DFT results

Calculations on Ga on Si's site next to Ga on Si's site in diamond cubic Si (space group Fd-3m) (in its lowest form at each charge) with HSE06 yield a lowest principal value of the elastic dipole (positive if it expands the crystal) (charge -1, Fermi level at the valence band top) of 0.0 eV, a middle principal value of the elastic dipole (positive if it expands the crystal) (charge -1, Fermi level at the valence band top) of 6.9 eV and a highest principal value of the elastic dipole (positive if it expands the crystal) (charge -1, Fermi level at the valence band top) of 6.9 eV. Calculations on an O atom (neighbours In at 2.11 Å (which has 5 O), In at 2.25 Å (6 O), In at 2.25 Å (5 O), In at 2.30 Å (5 O)) in amorphous In-Ga-Zn-O (In:Ga:Zn = 10:1:1) (defect-free, quenched sample 4, 1 eV broadening, energy scale calibrated to ZnO's measured peak) with LAK with a full core hole on r²SCAN geometries (remark: not checked against measurements; a learned potential made the glass) yield a peak cross-section of the O K-edge absorption (1st of 3 peaks) of 1.16 Mb, a peak cross-section of the O K-edge absorption (2nd of 3 peaks) of 0.78 Mb and a peak cross-section of the O K-edge absorption (3rd of 3 peaks) of 0.57 Mb. Calculations on the initial uptake of bis(cyclopentadienyl)ruthenium after the inhibitor (dimethylamino)trimethylsilane (100 Pa; a full layer wherever it stays) on adsorbate-free Cu(111) against model SiOCH (methylated a-SiO2, 2.8 Si-bound CH3 and 1.4 OH per square nanometre) (precursor at 10 Pa) with transition-state theory on optB88-vdW//r²SCAN+rVV10 (no better than guessing on published processes) (remark: r2SCAN+rVV10 missed its lab check on sticking probabilities; first steps on ideal surfaces, not a film's selectivity; one patch of a glass that a learned potential made; the slab may have a lower form; this approach missed its lab check on selectivity; uptake on Cu(111) may be too high) yield a log10 of the uptake rate on Cu(111) over that on SiOCH (150 °C) of 17.7, a log10 of the uptake rate on Cu(111) over that on SiOCH (250 °C) of 13.5 and a log10 of the uptake rate on Cu(111) over that on SiOCH (350 °C) of 10.8. With detailed balance with unit sticking on rev-vdW-DF2, we obtain for SiHCl3 on Ru(0001) (remark: this method missed its lab check on binding energies; some starts fell apart, so it may be short-lived) a log10 of the desorption rate constant in s⁻¹ (200 °C) of 10.8, a log10 of the desorption rate constant in s⁻¹ (300 °C) of 11.6 and a log10 of the desorption rate constant in s⁻¹ (400 °C) of 12.2. With r²SCAN+rVV10, we obtain for aminated monoclinic HfO2(001), with 3.8 bridging NH2 and 3.8 bridging OH per nm², after adsorbing 0.9 HF per nm² (1.05 nm² cell) (remark: a rebuilt layer, which a real surface needn't reach; from a provisional projection; the starting surface has a lower form) a mean F-Hf ICOHP (added F bonded to 2 Hf) of -3.73 eV and a mean F-Hf bond order ICOBI (added F bonded to 2 Hf) of 0.37. With transition-state theory on ωB97M-V//r²SCAN+rVV10 (no better than guessing on published processes), we obtain for the initial uptake of (tert-butyl)phosphine with no inhibitor on H-terminated Si(100)-(2×1) (one H per dimer atom) vs. a-SiO2 (4.1 OH/nm²) (precursor at 10 Pa) (remark: r2SCAN+rVV10 missed its lab check on sticking probabilities; first steps on ideal surfaces, not a film's selectivity; one patch of a glass that a learned potential made; the limits are for a further step that takes 1 s or no time; the slab has a lower form; this approach missed its lab check on selectivity; uptake on SiO2 may be too low) a lower limit of log10 of the uptake rate on H-terminated Si over that on SiO2 (400 °C) of 7.0, a lower limit of log10 of the uptake rate on H-terminated Si over that on SiO2 (500 °C) of 4.6, a lower limit of log10 of the uptake rate on H-terminated Si over that on SiO2 (600 °C) of 2.8, a upper limit of log10 of the uptake rate on H-terminated Si over that on SiO2 (400 °C) of 10.1, a upper limit of log10 of the uptake rate on H-terminated Si over that on SiO2 (500 °C) of 8.9 and a upper limit of log10 of the uptake rate on H-terminated Si over that on SiO2 (600 °C) of 8.1. Calculations on an isolated pair of neutral Ne and Ba atoms (lowest electronic state found, relative to the separate atoms) with scalar-relativistic ωB97M-V (remark: not checked against measurements) yield an interaction energy (0.2 Å apart) of 9817.5 eV, an interaction energy (0.25 Å apart) of 6046.1 eV, an interaction energy (0.3 Å apart) of 4015.2 eV, an interaction energy (0.4 Å apart) of 1981.5 eV, an interaction energy (0.45 Å apart) of 1431.4 eV and an interaction energy (0.5 Å apart) of 1059.1 eV. With r²SCAN+rVV10//rev-vdW-DF2, we obtain for the reaction Ti(CH3CH(CH3)O)(CH3C(CH3)O)* → Ti(CH3CH(CH3)O)* + CH3C(CH3)O* on N/Ti-terminated TiN(100) (remark: this method puts whole depositions too far uphill) a reaction energy (each species adsorbed separately) of 1.93 eV. With r²SCAN, we obtain for an O atom (bonded to 2 Ga and 1 Zn; 3.73 Å from the defect) at interstitial H (charge -1; as H on metal; nearest metals Ga at 1.8 Å, Zn at 1.8 Å, Zn at 2.0 Å, Ga at 2.7 Å and In at 3.5 Å) in amorphous InGaZnO4 cooled from the melt at 270 K/ps (remark: such values missed their lab check; a learned potential made the glass; usually not the lowest form at this charge) a quadrupole coupling C_Q of ¹⁷O of 5.23 MHz and a field-gradient asymmetry η of 0.65. With B3LYP-D4/C-PCM with 12 explicit outer waters, we obtain for aqueous [In(C6H5O7)(H2O)4] (capped octahedral, singlet, ligand bound by 1 alcohol O and 2 carboxyl O, protonated at carboxyl O; ligand, in any protonation state: citrate) a mean bond length from In to the ligand's alcohol O of 2.182 Å, a mean bond length from In to the ligand's carboxyl O of 2.235 Å, a mean bond length from In to water of 2.276 Å, a number of hydrogen bonds donated to the outer waters of 8 and a number of hydrogen bonds accepted from the outer waters of 7. Calculations on the silicon vacancy adjacent to the oxygen vacancy in low quartz (SiO2) (net spin 0 μB at charge 0 and 1 μB at charge -1, in a metastable form at charge -1) with DD-r²SCAN (remark: a lower electronic state was found; such values missed their lab check) yield a vertical emission energy if radiative (electron capture at charge 0) of 0.26 eV, a vertical photoionization energy (electron release from charge -1) of 9.78 eV, a vertical emission energy if radiative (hole capture at charge -1) of 0.80 eV and a vertical photoionization energy (hole release from charge 0) of 10.33 eV. With PBEsol on r²SCAN geometries, we obtain for platinum on the ruthenium site in RuAl (space group Pm-3m, cubic) (rich limits set by the pure elements or spontaneous vacancies, ignoring other compounds) (remark: not checked against measurements) a solution energy (Ru-rich, Pt from bulk Pt) of -1.42 eV and a solution energy (Al-rich, Pt from bulk Pt) of -2.67 eV. Calculations on SiCl3OH/Mo5Si3(110) (Si-terminated) with detailed balance with unit sticking on r²SCAN+rVV10//rev-vdW-DF2 (remark: the same calculation in rev-vdW-DF2 missed its lab check on binding energies) yield a log10 of the desorption rate constant in s⁻¹ (200 °C) of 12.0, a log10 of the desorption rate constant in s⁻¹ (300 °C) of 12.8 and a log10 of the desorption rate constant in s⁻¹ (400 °C) of 13.3. Calculations on the reaction O-H* + AlMe2Cl → O-AlMeCl* + CH4 (first ligand exchange) on hydroxylated hexagonal La2O3(0001), with 10.0 OH per nm² (1.20 nm² cell) with r²SCAN+rVV10 yield a H-C distance at the transition state (a bond that the reaction forms) of 1.58 Å, a Al-O distance at the transition state (a bond that the reaction forms) of 1.89 Å, a O-H distance at the transition state (a bond that the reaction breaks) of 1.10 Å, a Al-C distance at the transition state (a bond that the reaction breaks) of 2.28 Å and a lower bound on the transition state's imaginary frequency of 551 cm-1. With RPBE//rev-vdW-DF2, we obtain for the reaction Ni(iPr-amd)2(g) + 6 SiH2Cl2(g) → NiSi2(s) + 2 CH3CH(CH3)NC(CH3)NC(CH3)CH3(g) + 4 SiHCl3(g) + 5 H2(g) (iPr-amd: N,N'-diisopropylacetamidinate) (remark: this method missed its lab check, putting depositions too far uphill) an electronic reaction energy of -0.89 eV, a reaction free energy with each gas at 1 bar (200 °C) of -3.73 eV, a reaction free energy with each gas at 1 bar (300 °C) of -4.23 eV and a reaction free energy with each gas at 1 bar (400 °C) of -4.73 eV. With r²SCAN+rVV10 on rescaled r²SCAN geometries, we obtain for H migration by the interstitial mechanism in TaN (space group P-6m2) (remark: not checked against measurements) a migration barrier for diffusion along [001] (without zero-point energy) of 1.79 eV and a migration barrier for diffusion along [001] (with zero-point energy from r2SCAN) of 1.68 eV. With DD-r²SCAN + one-dimensional multiphonon theory with HSE06 coupling, we obtain for molybdenum in an interstitial position in GaN (net spin 3 μB at charge +3 and 2 μB at charge +2) (remark: from an extrapolated curve; other routes probably dominate; such values missed their lab check badly, and real capture can be far faster) a direct multiphonon capture cross-section at 300 K (electron capture at charge +3) of 1.3e-18 cm². With LDA, we obtain for Y-doped wurtzite AlN with Y on 16.7% of cation sites (stress-free, one quasi-random Al40Y8N48 cell) (remark: the same calculation in r2SCAN+rVV10 missed its lab check) an optical permittivity perpendicular to c of 5.07 and an optical permittivity along c of 5.22. With ωB97M-V//ωB97X-D3(BJ), we obtain for gaseous InMe2(AsH3) (name: (arsine)dimethylindium) a In 5p share of the extra electron's orbital in the relaxed anion of 34 %, a In 5s share of the extra electron's orbital in the relaxed anion of 32 %, a C 2p share of the extra electron's orbital in the relaxed anion of 18 %, a H 1s share of the extra electron's orbital in the relaxed anion of 5 %, a share of the extra electron's orbital in the relaxed anion that lies outside the free atoms' occupied shells of 6 % and a root-mean-square radius of the extra electron's orbital in the relaxed anion of 2.3 Å. With harmonic transition-state theory on optB88-vdW//rev-vdW-DF2, we obtain for the reaction CH3NHC* → CH3NC* + H* on Co(0001) (remark: the same calculation in rev-vdW-DF2 missed its lab check on barriers) a log10 of the forward rate constant in s⁻¹ (200 °C) of 1.4, a log10 of the forward rate constant in s⁻¹ (300 °C) of 3.3, a log10 of the forward rate constant in s⁻¹ (400 °C) of 4.7 and a log10 of the backward rate constant in s⁻¹ (300 °C, per site at unit coverages) of 2.4. Calculations on the gas-phase dissociative ionization e⁻ + PMe2(NHMe) → PMe2 + NHMe⁺ (rearranged) + 2 e⁻ with B2GP-PLYP-D3(BJ)//ωB97X-D3(BJ) (remark: not checked against measurements) yield a thermochemical threshold energy at 0 K of 9.10 eV. Calculations on an In atom (bonded to 4 O; to 5 O without the defect; 2.82 Å from the defect) at an O vacancy (charge +2; the missing O was bonded to 3 In and 1 Zn; nearest metals In at 2.1 Å, In at 2.2 Å, Zn at 2.4 Å, In at 2.8 Å and Zn at 3.5 Å) in amorphous In-Ga-Zn oxide (In:Ga:Zn = 1:1:2) with r²SCAN (remark: such values missed their lab check, which had only other elements; a learned potential made the glass; includes a lasting rearrangement of the glass) yield a quadrupole coupling C_Q of ¹¹⁵In of -388 MHz and a field-gradient asymmetry η of 0.54. With r²SCAN+rVV10, we obtain for the reaction SiH2Cl2(g) → SiHCl2* + H* (dissociative adsorption) at the two atoms of one dimer (bare Ge and bare Ge) on clean strained Ge(001)-(2×1), ε_∥ = −1.5% (2.48 nm² cell) (remark: not checked against measurements) an adsorption energy before reaction (negative if bound) of -0.43 eV and a reaction energy (from the separated reactants to the product) of -1.67 eV. Calculations on Al(CH3CH(CH2)CH3)Br* → Al(CH3CH(CH2)CH3)* + Br* on Al-terminated Al3Ti(110) with harmonic transition-state theory on optB88-vdW//rev-vdW-DF2 (remark: the same calculation in rev-vdW-DF2 missed its lab check on barriers) yield a log10 of the forward rate constant in s⁻¹ (200 °C) of 10.7, a log10 of the forward rate constant in s⁻¹ (300 °C) of 11.0, a log10 of the forward rate constant in s⁻¹ (400 °C) of 11.2 and a log10 of the backward rate constant in s⁻¹ (300 °C, per site at unit coverages) of 12.8. With PBE0-D3(BJ), we obtain for the gas-phase reaction SiH3(NMe2) → SiH(NMe2) + H2 a magnitude of the transition state's imaginary frequency of 1230 cm-1, a shortest Si-H distance in the transition state (breaking bond) of 1.523 Å, a longest Si-H distance in the transition state (breaking bond) of 1.685 Å and a H-H distance in the transition state (forming bond) of 1.170 Å. Calculations on an H atom (neighbours Ga at 1.67 Å (which has 3 O), Zn at 1.77 Å (3 O); nearest O at 2.66 and 2.71 Å) at an O vacancy holding one H (charge -1; as H on metal; the missing O was bonded to 1 In, 1 Ga and 2 Zn; nearest metals Ga at 1.9 Å, Zn at 2.0 Å, Zn at 2.3 Å, In at 2.9 Å and Zn at 3.5 Å) in amorphous In-Ga-Zn oxide (In:Ga:Zn = 1:3:6) with LAK on r²SCAN geometries (remark: such values missed their lab check, which had only other elements; a learned potential made the glass; it may ionize in a larger cell; metals trap two of the electrons, and in HSE06 such forms are almost never as stable as charge +1) yield a quadrupole coupling C_Q of ²H of 0.057 MHz and a field-gradient asymmetry η of 0.55. Calculations on Ni(dmap)2 adsorbed on Ni-terminated δ-Ni2Si(100) (axes b < a < c) precovered with 5.1 I per nm² (1.57 nm² cell, dmap: 1-dimethylamino-2-propoxide) with optB88-vdW//rev-vdW-DF2 (remark: the same calculation in rev-vdW-DF2 missed its lab check on clean surfaces) yield an adsorption energy (negative if bound) of -1.43 eV. With r²SCAN, we obtain for O trapped at a vacancy of N in Ti2N (space group P42/mnm) (O next to 6 Ti, including the vacancy's formation, O taken from O2 gas, removed N referred to the pure element) (remark: not checked against measurements) a solution energy (without zero-point energy) of -1.49 eV and a solution energy (with zero-point energy) of -1.45 eV. Calculations on H–I bond cleavage in adsorbed HI on W(110), leaving H* and I* with r²SCAN+rVV10//rev-vdW-DF2 (remark: the same calculation in rev-vdW-DF2 missed its lab check; the saddle is mainly another motion than the bond's breaking) yield an activation barrier from the adsorbed reactant of 0.01 eV and an energy of the transition state relative to the gas-phase reactant of -0.98 eV. Calculations on an isolated pair of neutral Te and Os atoms (lowest electronic state found, head-on collision, by centre-of-mass energy) with scalar-relativistic LDA (remark: not checked against measurements; lacks spin-orbit coupling, which matters here) yield a distance of closest approach (at 1 eV) of 1.864 Å, a distance of closest approach (at 3 eV) of 1.809 Å, a distance of closest approach (at 10 eV) of 1.683 Å, a distance of closest approach (at 30 eV) of 1.503 Å and a distance of closest approach (at 100 eV) of 1.253 Å. Calculations on a Si dangling bond (backed by two Si and one Ge, a model of the Pb1 centre) near the interface of SiO2 layer on Si0.75Ge0.25(001) strained to match silicon in-plane (1.0 Å into the Si0.75Ge0.25 from interface 1, total charge 0, reaction: Si• + H2 → Si-H + H) with RPBE (remark: one path at one site in one model; the same calculation in HSE06 missed its lab check) yield an energy of the initial state relative to the neutral dangling bond alone and H2 in the gas of 0.43 eV, an energy of the transition state relative to the neutral dangling bond alone and H2 in the gas of 1.75 eV, an energy of the final state relative to the neutral dangling bond alone and H2 in the gas of 1.56 eV and a reaction energy from separated reactants to separated products of 1.46 eV. With DD-PBE0, we obtain for F_O in amorphous Ga-Zn oxide (Ga:Zn = 2:1) (at an O site originally bonded to Ga at 1.85 Å, Ga at 2.03 Å, Zn at 2.12 Å, Zn at 2.15 Å) (remark: a learned potential made the glass; not checked against measurements; one site in one model; includes a lasting rearrangement of the glass) a transition level below conduction band (+1/-1) of 0.00 eV.